Simulation summary

formula  symmetry  case  theory  remark  result
Nb2MoTaTi2C6  C2  under biaxial strain of -0.5% in the (001) plane  r2SCAN  -  longest distance from Ti to its first shell of neighbours 2.206 Å; strain normal to the (001) plane 0.307 %
zinc-blende GaN  F-43m  -3% uniaxial strain along [111]  LDA  -  energy relative to the unstrained cell 11.71 meV/atom; uniaxial stress, positive in tension -11.11 GPa
Sr2CuGa  R3m  -  LDA  doubtful  mean Fermi velocity 2.591 10⁵ m/s
LaHTeS  Pm  -  rev-vdW-DF2  -  formation energy -1.16 eV per atom
A15 SnNb3  -  under uniaxial strain of +1% in the [111] direction  r2SCAN  -  lowest optical phonon at the zone centre (negative if imaginary) 70.03 cm⁻¹
ordered RuNiGe0.5Si0.5  P4mm  -  HSE06  -  net magnetic moment 0.61 μB per atom
Mg3BN3  P4/mmm  -  PET-OMAD-S (machine-learned potential)  without LO-TO splitting  highest zone-center phonon frequency 1739 cm⁻¹
Hg4Bi7Sb  P3m1  -  mBEEF  -  volume 31.9 Å³ per atom
ZnCaBaSe3  Cmcm  -  r2SCAN  -  hole mass (harmonic mean over directions) 0.513 m_e
ZnCaSi2N4  I-4  -  PET-MAD-S 1.6 (machine-learned potential)  -  lowest optical phonon at the zone centre (negative if imaginary) 178.7 cm⁻¹
Sn2CdPbSe4  P2/m  under biaxial strain of +1.6% in the (001) plane  r2SCAN  -  volume 27.2 Å³ per atom
Pb4SSe2Te  R3m  -  r2SCAN+SOC  -  volume 30.1 Å³ per atom
InZnZrHf  P4mm  -  r2SCAN  -  calculated band gap 0.00 eV
IrLaAs2  R-3m  -  optB88-vdW  doubtful: it includes the strain energy of another functional's geometry  formation energy -0.83 eV per atom
W3TaN4  Amm2  -  PBEsol  -  formation energy -0.54 eV per atom
CsRbZnTe  F-43m  -  r2SCAN+D3(BJ)-ATM  -  mean electron effective mass 0.37 electron masses
ZrPtNi4  F-43m  at 2.5 GPa  PET-OMat-S (machine-learned potential)  without LO-TO splitting  highest zone-center phonon frequency 381 cm⁻¹
ordered Si0.75Ge0.25  C2/m  -  HSE06  -  formation energy 0.02 eV per atom
Cu2AgNi3O6  C2/m  -  HSE06  doubtful  largest spin moment on one atom 1.649 μB
Ti4GeC2Sb  P-6m2  -  PBEsol  -  volume 13.8 Å³ per atom
rock-salt BaO  Fm-3m  under uniaxial strain of +1.6% in the [001] direction  r2SCAN  -  energy relative to the unstrained cell 1.694 meV/atom; uniaxial stress, positive in tension 1.547 GPa
AlAsO4  Cmmm  -  PBEsol+D3  -  mean electron effective mass 0.29 electron masses
ordered Cd0.6Zn0.4Se0.4S0.4Te0.2  Imm2  -  r2SCAN  -  formation energy -0.76 eV per atom
TlCuSe2  I-42d  fixed CuInSe2 cell  r2SCAN  without LO-TO splitting  highest zone-center phonon frequency 213 cm⁻¹